Calculated properties

Calculations on SiHI2 on Si-terminated tetragonal WSi2(112) in the presence of preadsorbed oxygen (12.9 × 10¹⁴ atoms/cm²) (1.24 nm² cell) with RPBE//rev-vdW-DF2 (remark: the same calculation in rev-vdW-DF2 missed its lab check on clean surfaces; the surface itself rearranges; may include a further rebuilding of the surface) yield a formation energy (against HI(g), SiH4(g) and H2(g)) of -0.77 eV. With PW6B95-D3(BJ) on a saddle from the learned potential OrbMol-v2, we obtain for the homogeneous gas reaction RuOF4 + SiH2Cl2 → Ru(SiH2ClO)ClF4 (addition route) (remark: not checked against measurements; DFT didn't confirm this saddle) a transition-state electronic energy relative to the separated reactants (triplet path) of 123.8 kJ/mol. With RPBE at r2SCAN's lattice, we obtain for a complex of a carbon substitutional on silicon and an interstitial hydrogen atom in zinc-blende GeSi (an ordered alloy, charge 0, C3v symmetry, local vibrational mode: the 2nd highest of 4, a bend or wag of H across its bond to C, 2-fold degenerate) a harmonic wavenumber (64-site cell, one k-point) of 909 cm-1. Calculations on a complex of a titanium substitutional on hafnium and an interstitial nitrogen atom in monoclinic hafnium dioxide in P21/c (net spin 0 μB at charge +1 and 1 μB at charge 0, in a metastable form at charge +1) with HISS (remark: a lower electronic state was found; one charge is never the lowest (negative U); such values missed their lab check) yield a vertical emission energy if radiative (electron capture at charge +1) of 3.04 eV and a vertical photoionization energy (electron release from charge 0) of 5.86 eV. Calculations on a free-standing [2-1-10] nanowire (d = 0.47 nm) of tantalum heminitride in P-3m1 (4 atoms per repeat, as Ta2N2) with PBEsol on rescaled r2SCAN geometries (remark: this method missed its lab check on elements' work functions; counted from a Fermi level inside its gap) yield a work function of 4.20 eV. Calculations on an iron substitutional on silicon in hafnon (hafnium(IV) silicate) (with the pure elements as reservoirs) with r2SCAN with HSE06 band edges (remark: not checked against measurements) yield a formation energy with Fermi level in mid gap of 5.13 eV and a most stable charge with Fermi level in mid gap of -1 e. With r2SCAN+rVV10 on rev-vdW-DF2 geometries, we obtain for single Na atom on free-standing ML 1H-TaS2 with one empty S column (remark: this method missed its lab check; noisy, as this method makes the sheet falsely magnetic) an energy relative to an adatom on the pristine sheet (at its deepest site) of 0.14 eV. Calculations on an O atom (bonded to 3 Ga; 3.41 Å from the defect) at an O vacancy (charge 0; the missing O was bonded to 3 Ga; nearest metals Ga at 1.5 Å, Ga at 1.6 Å, Ga at 2.8 Å, Ga at 3.1 Å and Ga at 3.7 Å) in a-GaZnO (Ga:Zn = 5:1) with r2SCAN meta-GGA (remark: not checked against measurements; a learned potential made the glass; with the core hole its sign may differ) yield an initial-state O 1s binding-energy shift (relative to its element's mean in the defect-free film) of 0.11 eV and an initial-state O 1s binding-energy shift (relative to the same atom without the defect) of 0.08 eV. Calculations on an O atom (bonded to 2 In and 1 Zn; 3.45 Å from the defect) at an O vacancy (charge +2; the missing O was bonded to 2 In, 1 Ga and 1 Zn; nearest metals In at 2.0 Å, Ga at 2.1 Å, In at 2.6 Å, Zn at 2.8 Å and Zn at 3.2 Å) in In-Ga-Zn oxide (amorphous, 3:1:2 metal atomic ratio) with LAK on r2SCAN geometries (remark: such values missed their lab check; a learned potential made the glass; includes a lasting rearrangement of the glass) yield a quadrupole coupling C_Q of ¹⁷O of 4.79 MHz. Calculations on the SiCl3OCH3* → SiCl2OCH3* + Cl* elementary reaction on Si-terminated ZrSi2 ((021) facet, axes c < a < b) with RPBE//rev-vdW-DF2 (remark: an adsorbed state has a lower form, perhaps behind a barrier; the saddle is mainly another motion than the bond's breaking; the reactant is unbound in this method, so this means little) yield an activation barrier from the adsorbed reactant of 0.71 eV. Calculations on the reaction AlH3(N(CH3)3)* → AlH3* + N(CH3)3* on Al/Cu-terminated η2-CuAl(001) (axes b < c < a) with rev-vdW-DF2 (remark: the saddle has no imaginary mode on a rigid slab) yield a Al-N distance in the transition state (breaking bond) of 3.40 Å, a net Bader charge on the adsorbate in the transition state of -0.52 e and a zero-point correction to the forward barrier of -0.13 eV. Calculations on a C atom (bonded to 2 H and 2 C) of intact adsorbed (3-aminopropyl)triethoxysilane on amorphous Al2O3 with 7.2 OH per nm² (coverage 0.45 per nm²) with r2SCAN on r2SCAN+rVV10 geometries (remark: one small patch, and a learned potential made the glass; the surface is metastable, as it has a lower form) yield a Bader charge of C (ground state) of 0.03 e, a Bader charge of C (with the core hole, counting its charge) of -1.07 e and an adsorbate's gain of Bader electrons with the core hole (which overstates the charge transfer) of 0.08. Calculations on a complex of an oxygen substitutional on nitrogen and an interstitial hydrogen atom in cubic boron nitride (charge +1, spin 1/2, about C3v symmetry, nucleus: O with 1 H at 1.14 Å and 3 B at 1.58 Å, part of the defect, 1.14 Å from the atom with the most spin) with HSE06 hybrid DFT (remark: this charge is never the stable one) yield a principal ¹⁷O hyperfine value (smallest in size) of -138 MHz, a principal ¹⁷O hyperfine value (middle in size) of -138 MHz, a principal ¹⁷O hyperfine value (largest in size) of -266 MHz and a core-polarization part of the isotropic ¹⁷O hyperfine coupling of 34.4 MHz. With LAK ΔSCF on r2SCAN geometries, we obtain for an O atom (neighbours Ga at 1.86 Å (which has 3 O), Ga at 1.89 Å (4 O), Zn at 1.99 Å (4 O); H at 2.16 Å; 2.16 Å from the defect) at an O vacancy with one H 3.9 Å away (charge -1; as H on metal; the missing O was bonded to 3 Ga; the metals nearest to the vacant site are Ga at 1.3 Å, Ga at 1.5 Å, Zn at 1.8 Å, Zn at 3.2 Å and Zn at 3.3 Å) in a-GaZnO (Ga:Zn = 1:1) (remark: not checked against measurements; a learned potential made the glass; metals trap two of the electrons; without the cell's charged background, about 0.2 eV higher per unit of positive charge) a core-level O 1s binding-energy shift (relative to its element's mean in the defect-free film) of -0.28 eV. With r2SCAN+rVV10, we obtain for an O atom (bonded to H and C) of intact adsorbed hexafluoroacetylacetone (enol) on clean GaAs(110) (coverage 0.74 per nm²) a bond length O-H of 0.97 Å, a bond length O-C of 1.42 Å and a height above the adsorbate-free surface's top heavy atom of 1.1 Å. Calculations on iodine atom replacing selenium in a free-standing InSe monolayer with HSE06 hybrid DFT (remark: such values missed their lab check) yield a transition level above valence band (+1/-1) of 1.94 eV, a transition level below conduction band (+1/-1) of 0.33 eV and a transition level relative to the vacuum level (+1/-1) of -4.50 eV.